Calculated properties

crystal; space group; theory; remark; E_f [eV atom⁻¹]
diyttrium carbide (Y2C); Cmcm; hybrid DFT (HSE06); doubtful: it includes the strain energy of another functional's geometry; -0.33
LaTaN2O; Pmc21; DFT (r2SCAN); -; -2.24
ordered MgTe0.75S0.25; P-43m; AM05; -; -0.90
Sc6NiPd2Zn3; Cmmm; AM05; doubtful: it includes the strain energy of another functional's geometry; -0.55
TaRhNi; P63/mmc; DFT-PBEsol; -; -0.44
Ni5GeAs; P4/mmm; optB86b-vdW; -; -0.26
MoSiC2; R3m; DFT (r2SCAN); -; 0.21
In3Al2P4N; R3m; DFT (r2SCAN); -; -0.36